1. MgZnSe2 [P3m1]: MACE-MPA-0 (machine-learned potential) formation energy -1.0 eV per atom